DFT results

According to PET-OMat-S+D3(BJ) (machine-learned potential), GaAlB2N4 (Cm, #8) has a bulk elastic modulus of 250 GPa.

According to PET-MAD-S 1.6 (machine-learned potential), Ag4TiS4 (I-42m) has a bulk elastic modulus of 45 GPa.

According to PET-OMAD-S (machine-learned potential), Hf3TiC2N2 (P4mm, #99) has a bulk elastic modulus of 244 GPa.

At the PET-OMat-S (machine-learned potential) level, IrPd2NiGe2 (P-4m2, #115) shows a bulk elastic modulus of 161 GPa.

At the PET-OMat-S (machine-learned potential) level, CoPtNi (Imm2) shows a bulk elastic modulus of 172 GPa.

According to MACE-MPA-0+D3(BJ) (machine-learned potential), La4Sc3InO12 (P-1, #2) has a bulk elastic modulus of 159 GPa.

At the vdW-DF-C09 level, LiGaGe (F-43m, #216) shows a bulk elastic modulus of 54 GPa.

According to DFT (PBEsol), Cs2Pd2PtS4 (Fmmm, #69) has a bulk elastic modulus of 23 GPa.

At the DFT-LDA level, Ga3AlN2P2 (Cmm2, #35) shows a bulk elastic modulus of 127 GPa.

At the SevenNet-0 (machine-learned potential) level, HfZr2Ti3N6 (C2/m, #12) shows a bulk elastic modulus of 276 GPa.

According to SevenNet-0 (machine-learned potential), In4GaSb3As2 (Cm) has a bulk elastic modulus of 40 GPa.

At the DFT (PBE) level, MoO3 (P4/nmm) (remark: doubtful) shows a bulk elastic modulus of 70 GPa.

At the PET-OMat-S (machine-learned potential) level, FeCoPtNi (P4mm, #99) shows a bulk elastic modulus of 186 GPa.

At the PET-OMat-S (machine-learned potential) level, PbSi3C4 (P3m1, #156) shows a bulk elastic modulus of 164 GPa.

At the DFT (PBEsol) level, Ga3Al4P2As5 (Cm) shows a bulk elastic modulus of 75 GPa.

At the EAM (force field) level, Fe4Co2NiPd (Pmma, #51) shows a bulk elastic modulus of 145 GPa.

At the MACE-MPA-0 (machine-learned potential) level, Mg2Zn2CdO5 (Cm, #8) shows a bulk elastic modulus of 108 GPa.

According to DFT (PBEsol), SrCaC2O6 (R-3, #148) has a bulk elastic modulus of 74 GPa.

At the DFT (PBEsol) level, CdHgZn2S4 (Pm, #6) shows a bulk elastic modulus of 67 GPa.

At the PET-MAD-S 1.6 (machine-learned potential) level, ZrTiSi2 (P21/m) shows a bulk elastic modulus of 134 GPa.

At the DFT (PBEsol) level, YScInN3 (I4mm, #107) shows a bulk elastic modulus of 178 GPa.

According to r2SCAN meta-GGA, cubic InP (F-43m, #216) has a bulk elastic modulus of 68 GPa. Experimentally, it has a bulk modulus of 71 GPa (cubic).

According to PET-OMat-S (machine-learned potential), Pb3GeSn2 (P3m1, #156) has a bulk elastic modulus of 31 GPa.

According to PET-MAD-S 1.6+D3(BJ) (machine-learned potential), Sb2STe2 (C2/m, #12) has a bulk elastic modulus of 29 GPa.